{"formula": "Cs2Se2", "sg": "Pbam", "xc": "r2SCAN+rVV10", "ΔH_f [eV per atom]": -1.18}
{"formula": "Sr2Ir", "sg": "Fm-3m, #225", "xc": "r2SCAN", "ΔH_f [eV per atom]": -0.11}
{"formula": "PdF2", "sg": "Pbca, #61", "xc": "r2SCAN", "ΔH_f [eV per atom]": -1.36, "measured": "PdF2 (phase not stated): formation enthalpy -112 kcal/mol (298 K)"}
{"formula": "CdAlI4", "sg": "P-1", "xc": "r2SCAN+rVV10", "ΔH_f [eV per atom]": -0.68}
{"formula": "ordered FeRh2In0.5Al0.5", "sg": "P4/mmm, #123", "xc": "r2SCAN", "ΔH_f [eV per atom]": -0.54}
{"formula": "Cs4Ca3Cl10", "sg": "I4/mmm", "xc": "r2SCAN+rVV10", "ΔH_f [eV per atom]": -2.65}
{"formula": "MnNi3Cu", "sg": "C2, #5", "xc": "r2SCAN", "ΔH_f [eV per atom]": -0.04}
{"formula": "Pb2ScInBr8", "sg": "P2/m, #10", "xc": "r2SCAN+rVV10", "ΔH_f [eV per atom]": -1.24}
{"formula": "LaFe2PN", "sg": "Cmcm, #63", "xc": "r2SCAN", "ΔH_f [eV per atom]": -0.91}
{"formula": "CeNiSb2", "sg": "P21/m, #11", "xc": "r2SCAN", "ΔH_f [eV per atom]": -0.81}
{"formula": "BaNiGe", "sg": "P213, #198", "xc": "r2SCAN", "ΔH_f [eV per atom]": -0.55}
{"formula": "Rb3Mn2Cl9", "sg": "C2/c, #15", "xc": "r2SCAN+U+rVV10", "ΔH_f [eV per atom]": -1.74}
{"formula": "K6BaCl8", "sg": "Fm-3m", "xc": "r2SCAN+rVV10", "ΔH_f [eV per atom]": -2.39}
{"formula": "C14H14N4O2", "sg": "P21/c, #14", "xc": "r2SCAN+rVV10", "ΔH_f [eV per atom]": -0.16}
{"formula": "Ti6Sb2S", "sg": "P-62m, #189", "xc": "r2SCAN", "ΔH_f [eV per atom]": -0.74}
{"formula": "CeCuGeH", "sg": "P-3m1, #164", "xc": "r2SCAN", "ΔH_f [eV per atom]": -0.63}
{"formula": "Ba2Pd4GaGe3", "sg": "P-4m2", "xc": "r2SCAN", "ΔH_f [eV per atom]": -0.68}
{"formula": "Ca3Pd2Au", "sg": "P4/mmm", "xc": "r2SCAN", "ΔH_f [eV per atom]": -0.72}
{"formula": "NbAlB4", "sg": "Immm", "xc": "r2SCAN", "ΔH_f [eV per atom]": -0.40}
{"formula": "TlCeCoF6", "sg": "P-31c", "xc": "r2SCAN+U", "ΔH_f [eV per atom]": -3.08}
{"formula": "Ag5TeO4", "sg": "C2/m, #12", "xc": "r2SCAN", "ΔH_f [eV per atom]": -0.41}
{"formula": "Y3MgPd12", "sg": "P4/mmm, #123", "xc": "r2SCAN", "ΔH_f [eV per atom]": -0.77}
{"formula": "MgGa6Al2", "sg": "C2/c, #15", "xc": "r2SCAN", "ΔH_f [eV per atom]": 0.04}
{"formula": "Ba6SbSe4", "sg": "Cmcm, #63", "xc": "r2SCAN+rVV10", "ΔH_f [eV per atom]": -2.01}
{"formula": "Y8SiP3Te4", "sg": "R-3m", "xc": "r2SCAN+rVV10", "ΔH_f [eV per atom]": -1.70}
{"formula": "Ca6AsP2I3", "sg": "C2/m, #12", "xc": "r2SCAN+rVV10", "ΔH_f [eV per atom]": -1.65}
{"formula": "LiNpI6", "sg": "P-31m, #162", "xc": "r2SCAN+rVV10", "ΔH_f [eV per atom]": -0.96}
{"formula": "PO2", "sg": "P21/m", "xc": "r2SCAN+rVV10", "ΔH_f [eV per atom]": -1.92}
{"formula": "C7H11NO7", "sg": "P21, #4", "xc": "r2SCAN+rVV10", "ΔH_f [eV per atom]": -0.66}
{"formula": "Ba3SrPu2O9", "sg": "C2/m, #12", "xc": "r2SCAN", "ΔH_f [eV per atom]": -3.12}
{"formula": "C16H20N10O8Zn", "sg": "P-1, #2", "xc": "r2SCAN+rVV10", "ΔH_f [eV per atom]": -0.34}
{"formula": "SrAgSn3", "sg": "Cmcm, #63", "xc": "r2SCAN", "ΔH_f [eV per atom]": -0.32}